DFT results

Crystal, Space group, Theory, Result
BaRh2Sn3, Cmcm, r²SCAN, unscreened Drude plasma energy 3.21 eV; lowest principal unscreened plasma frequency 2.71 eV; lowest volume plasmon energy Ep 12.36 eV; percentage of solar radiation absorbed by an opaque slab 47 %; fraction of daylight transmitted by a 10-nm-thick film 34 %; energy width ΔE of the hyperbolic window 0.00 eV
HfNbFe2, P4/mmm, r²SCAN, unscreened Drude plasma energy 3.87 eV; lowest volume plasmon energy Ep 20.00 eV; percentage of solar radiation absorbed by an opaque slab 42 %; fraction of daylight transmitted by a 10-nm-thick film 17 %; average interband ε₂ between 800 and 2500 nm 37
tetragonal ScMgTi₂N, "P4/mmm, tetragonal", r²SCAN, unscreened Drude plasma energy 2.47 eV; lowest volume plasmon energy Ep 8.97 eV; percentage of solar radiation absorbed by an opaque slab 48 %; fraction of daylight transmitted by a 10-nm-thick film 28 %; average interband ε₂ between 800 and 2500 nm 27
rhombohedral Ba₃Rh₇Zn₂, "R3̄m, rhombohedral", r²SCAN, unscreened Drude plasma energy 2.92 eV; lowest principal unscreened plasma frequency 1.61 eV; lowest volume plasmon energy Ep 11.16 eV; −ε1/ε2 at 633 nm 0.24; percentage of solar radiation absorbed by an opaque slab 39 %; fraction of daylight transmitted by a 10-nm-thick film 24 %
MgHfPdIn, F-43m, r²SCAN, unscreened Drude plasma energy 5.04 eV; lowest volume plasmon energy Ep 12.69 eV; −ε1/ε2 at 633 nm 0.14; percentage of solar radiation absorbed by an opaque slab 45 %; fraction of daylight transmitted by a 10-nm-thick film 41 %; average interband ε₂ between 800 and 2500 nm 28
cubic Ti₆SnSb, "Pm3̄, cubic", r²SCAN, unscreened Drude plasma energy 2.75 eV; lowest volume plasmon energy Ep 17.02 eV; −ε1/ε2 at 633 nm 0.06; percentage of solar radiation absorbed by an opaque slab 44 %; fraction of daylight transmitted by a 10-nm-thick film 25 %; average interband ε₂ between 800 and 2500 nm 37
monoclinic Ta₂V₂Mo₃, "C2/m, monoclinic", r²SCAN, unscreened Drude plasma energy 5.82 eV; lowest principal unscreened plasma frequency 5.36 eV; lowest volume plasmon energy Ep 11.18 eV; −ε1/ε2 at 633 nm 0.08; percentage of solar radiation absorbed by an opaque slab 34 %; fraction of daylight transmitted by a 10-nm-thick film 16 %
ZrTaSn, P4/nmm, r²SCAN, unscreened Drude plasma energy 3.90 eV; lowest principal unscreened plasma frequency 2.58 eV; lowest volume plasmon energy Ep 16.90 eV; percentage of solar radiation absorbed by an opaque slab 45 %; fraction of daylight transmitted by a 10-nm-thick film 23 %; energy width ΔE of the hyperbolic window 0.00 eV
tetragonal Ca₂Au₃Zn₄Ge, "P4̄m2, tetragonal", r²SCAN, unscreened Drude plasma energy 5.12 eV; lowest principal unscreened plasma frequency 2.84 eV; lowest volume plasmon energy Ep 11.15 eV; −ε1/ε2 at 633 nm 0.79; percentage of solar radiation absorbed by an opaque slab 27 %; fraction of daylight transmitted by a 10-nm-thick film 25 %
monoclinic Y₄CTe₂Se, "P2/m, monoclinic", r²SCAN, unscreened Drude plasma energy 2.67 eV; lowest principal unscreened plasma frequency 2.05 eV; lowest volume plasmon energy Ep 15.97 eV; percentage of solar radiation absorbed by an opaque slab 66 %; fraction of daylight transmitted by a 10-nm-thick film 52 %; energy width ΔE of the hyperbolic window 0.00 eV
Ba3Ca12Mg, P4/mmm, r²SCAN, unscreened Drude plasma energy 1.90 eV; lowest principal unscreened plasma frequency 1.72 eV; lowest volume plasmon energy Ep 8.15 eV; −ε1/ε2 at 633 nm 1.4; percentage of solar radiation absorbed by an opaque slab 32 %; fraction of daylight transmitted by a 10-nm-thick film 59 %
tetragonal Er₅Pt₂Bi, "I4/mcm, tetragonal", r²SCAN, unscreened Drude plasma energy 1.98 eV; lowest principal unscreened plasma frequency 1.91 eV; lowest volume plasmon energy Ep 13.68 eV; −ε1/ε2 at 633 nm 0.17; percentage of solar radiation absorbed by an opaque slab 47 %; fraction of daylight transmitted by a 10-nm-thick film 37 %
La2Pt3AuAs4, P-4m2, r²SCAN, unscreened Drude plasma energy 3.55 eV; lowest principal unscreened plasma frequency 2.29 eV; lowest volume plasmon energy Ep 13.36 eV; percentage of solar radiation absorbed by an opaque slab 46 %; fraction of daylight transmitted by a 10-nm-thick film 27 %; energy width ΔE of the hyperbolic window 0.00 eV
monoclinic Mg₄Cu₂Ga₅, "P2/m, monoclinic", r²SCAN, unscreened Drude plasma energy 6.77 eV; lowest principal unscreened plasma frequency 5.71 eV; lowest volume plasmon energy Ep 13.36 eV; −ε1/ε2 at 633 nm 0.99; percentage of solar radiation absorbed by an opaque slab 18 %; fraction of daylight transmitted by a 10-nm-thick film 14 %
Zr3AuAl3Si2, P-62m, r²SCAN, unscreened Drude plasma energy 2.08 eV; lowest volume plasmon energy Ep 17.28 eV; percentage of solar radiation absorbed by an opaque slab 45 %; fraction of daylight transmitted by a 10-nm-thick film 21 %; energy width ΔE of the hyperbolic window 0.00 eV; average interband ε₂ between 800 and 2500 nm 38
orthorhombic Y₃Au₂In₉, "Immm, orthorhombic", r²SCAN, unscreened Drude plasma energy 3.60 eV; lowest principal unscreened plasma frequency 2.70 eV; lowest volume plasmon energy Ep 11.88 eV; −ε1/ε2 at 633 nm 0.19; percentage of solar radiation absorbed by an opaque slab 36 %; fraction of daylight transmitted by a 10-nm-thick film 16 %
orthorhombic La₂Ni₂Ge, "Immm, orthorhombic", r²SCAN, unscreened Drude plasma energy 2.56 eV; lowest principal unscreened plasma frequency 2.37 eV; lowest volume plasmon energy Ep 12.70 eV; percentage of solar radiation absorbed by an opaque slab 45 %; fraction of daylight transmitted by a 10-nm-thick film 20 %; energy width ΔE of the hyperbolic window 0.00 eV
tetragonal Y₂MgSnN, "P4/mmm, tetragonal", r²SCAN, unscreened Drude plasma energy 3.72 eV; lowest principal unscreened plasma frequency 3.67 eV; lowest volume plasmon energy Ep 14.09 eV; percentage of solar radiation absorbed by an opaque slab 57 %; fraction of daylight transmitted by a 10-nm-thick film 32 %; energy width ΔE of the hyperbolic window 0.00 eV
orthorhombic Mg₅Zn₆, "Cmmm, orthorhombic", r²SCAN, unscreened Drude plasma energy 6.82 eV; lowest principal unscreened plasma frequency 5.50 eV; lowest volume plasmon energy Ep 11.76 eV; −ε1/ε2 at 633 nm 0.69; percentage of solar radiation absorbed by an opaque slab 20 %; fraction of daylight transmitted by a 10-nm-thick film 11 %
monoclinic NbPd₂Au₂, "C2/m, monoclinic", r²SCAN, unscreened Drude plasma energy 3.43 eV; lowest principal unscreened plasma frequency 3.05 eV; lowest volume plasmon energy Ep 21.68 eV; percentage of solar radiation absorbed by an opaque slab 42 %; fraction of daylight transmitted by a 10-nm-thick film 17 %; energy width ΔE of the hyperbolic window 0.00 eV
Sc3MgC, P63/mmc, r²SCAN, unscreened Drude plasma energy 2.08 eV; lowest principal unscreened plasma frequency 1.63 eV; lowest volume plasmon energy Ep 11.60 eV; percentage of solar radiation absorbed by an opaque slab 50 %; fraction of daylight transmitted by a 10-nm-thick film 37 %; energy width ΔE of the hyperbolic window 0.00 eV
orthorhombic Y₄CTe₃, "Cmmm, orthorhombic", r2SCAN+rVV10, unscreened Drude plasma energy 2.61 eV; lowest principal unscreened plasma frequency 2.21 eV; lowest volume plasmon energy Ep 15.74 eV; percentage of solar radiation absorbed by an opaque slab 66 %; fraction of daylight transmitted by a 10-nm-thick film 51 %; energy width ΔE of the hyperbolic window 0.00 eV
orthorhombic Sr₃PtP₄, "Immm, orthorhombic", r²SCAN, unscreened Drude plasma energy 1.64 eV; lowest principal unscreened plasma frequency 0.61 eV; lowest volume plasmon energy Ep 13.64 eV; percentage of solar radiation absorbed by an opaque slab 69 %; fraction of daylight transmitted by a 10-nm-thick film 47 %; energy width ΔE of the hyperbolic window 0.06 eV
tetragonal Sc₅PdAg₄, "P4/mmm, tetragonal", r²SCAN, unscreened Drude plasma energy 4.97 eV; lowest principal unscreened plasma frequency 4.36 eV; lowest volume plasmon energy Ep 11.25 eV; −ε1/ε2 at 633 nm 0.44; percentage of solar radiation absorbed by an opaque slab 40 %; fraction of daylight transmitted by a 10-nm-thick film 55 %